DFT results

[optB88-vdW//rev-vdW-DF2] the reaction MoI* → Mo* + I* on Si-terminated tetragonal MoSi2(112) (remark: this method puts whole depositions too far uphill): reaction energy with each species adsorbed separately = 0.73 eV
[r2SCAN+rVV10] Al-doped ferroelectric orthorhombic HfO2 (Pca2_1) with 12.5% of the cations substituted, the dopants clustered on neighboring sites and charge-compensating vacancies on 3.12% of the O sites, variable-cell relaxation to zero stress, Hf28Al4O62 supercell: theoretical density = 9.690 g/cm3, effective frequency of the polar phonons = 314 1/cm
[DFT (r2SCAN)] a-In–Ga–Zn–O with cation ratio In:Ga:Zn = 1:3:6, H atom (neighbours Zn at 1.63 Å (which has 4 O), Zn at 1.71 Å (4 O); nearest O at 2.42 and 2.54 Å) at interstitial H (charge -1; as H on metal; nearest metals Zn at 1.6 Å, Zn at 1.7 Å, Ga at 2.3 Å, Zn at 2.8 Å and In at 3.1 Å) (remark: such values missed their lab check, which had only other elements; a learned potential made the glass; usually not the lowest form at this charge): electric quadrupole coupling constant C_Q of the ²H nucleus = 0.071 MHz, electric field gradient asymmetry parameter = 0.13
[transition-state theory with Eckart tunneling on PBE0-D3(BJ)//ωB97X-D3(BJ)] gas-phase reaction SiCl(CH3)3 + cyclo[NHSiH2NHSiH2] → Si(CH3)3(cyclo[NSiH2NHSiH2]) + HCl, second reactant: a molecular model of a silazane ring of two Si; surface modeled: silicon nitride (remark: not checked against measurements; a structure keeps a stray imaginary mode): decadic logarithm of the reaction rate constant in cm³ per molecule per second at 100 °C in the high-pressure limit = -30.2, decadic logarithm of the reaction rate constant in cm³ per molecule per second at 200 °C in the high-pressure limit = -27.1, decadic logarithm of the reaction rate constant in cm³ per molecule per second at 300 °C in the high-pressure limit = -25.0, decadic logarithm of the reaction rate constant in cm³ per molecule per second at 400 °C in the high-pressure limit = -23.6
[ωB97M-V//ωB97X-D3(BJ)] gas-phase dissociation guan⁺ (rearranged) → (CH3)2CHNCNCH(CH3)2 + NMe2⁺, parent molecule: the neutral radical of the N,N'-diisopropyl-2-dimethylamidoguanidinato ligand (remark: not checked against measurements; a ground state's spin is unsure; the ion is taken intact, though it has a lower isomer): dissociation energy D_0 = 4.16 eV
[DLPNO-CCSD(T)/CBS//B3LYP-D4 plus ωB97M-V/SMD solvation with no outer waters and a literature proton hydration energy] aqueous-phase conversion of [TaF4(OH)2]⁻ to [TaOF4(OH)]²⁻ with release of H⁺ (remark: the same calculation in ωB97M-V/SMD missed its lab check; the method's mean absolute error on like measurements is 4.4 log units): ionisation constant pKa at 25 °C = 8.3
[HSE06 on r2SCAN geometries] a-In–Ga–Zn–O with cation ratio In:Ga:Zn = 2:1:3, O atom (bonded to 1 Ga and 3 Zn; to 1 Ga and 2 Zn without the defect; 3.55 Å from the defect) at an O vacancy (charge +2; the missing O was bonded to 1 In, 1 Ga and 2 Zn; nearest metals Zn at 1.8 Å, In at 2.1 Å, Zn at 2.5 Å, Ga at 2.7 Å and Zn at 3.1 Å) (remark: such values missed their lab check; a learned potential made the glass; includes a lasting rearrangement of the glass): C_Q(¹⁷O) = 2.58 MHz
[DFT (PBEsol)] m-phase Hf0.5Zr0.5O2 with P21/c symmetry, +3% biaxial strain relative to the polar phase's (001) plane, lowest-energy orientation for this phase, one Hf16Zr16O64 SQS cell (remark: not checked against measurements): smallest pseudocubic lattice constant = 5.090 angstrom, intermediate pseudocubic lattice constant = 5.185 angstrom, longest pseudocubic lattice constant = 5.400 angstrom
[DFT (r2SCAN)] GaN, silicon at the gallium position (SiGa), in the q = +1 charge state: Si–N distance to the 4 nearest N neighbors = 1.78 angstrom, force constant k of the Si–N stretch (4 nearest N atoms) = 11.2 eV/Å²
[ωB97M(2) with measured sublimation enthalpies and rev-vdW-DF2's formation energy of the solid] reaction IrH(PF3)4(g) + SiHCl3(g) + 1/2 H2(g) → IrSi(s) + 4 PF3(g) + 3 HCl(g) (remark: the same calculation in ωB97M-V missed its lab check): reaction enthalpy at 298 K = 3.95 eV
[LC-ωPBE-D3(BJ)/SMD//B3LYP-D4 with no outer waters] aqueous conversion of [Fe(C4H4O6)(H2O)3] (octahedral, quintet, ligand bound by 1 alcohol OH and 2 carboxyl O, protonated at alcohol O and coordinated alcohol O) to [Fe(C4H4O6)(H2O)4] (octahedral, quintet, ligand bound by 2 carboxyl O, protonated at alcohol O ×2), balanced by liquid water; ligand, in any protonation state: L-tartrate (remark: not checked against measurements): standard Gibbs energy difference (products − reactants) at 25 °C = 16.3 kJ/mol
[r2SCAN-D4//ωB97X-D3(BJ)] the gas-phase dissociation NbF3Cl2 → NbF3Cl + Cl (remark: not checked against measurements): 0 K bond dissociation energy = 3.71 eV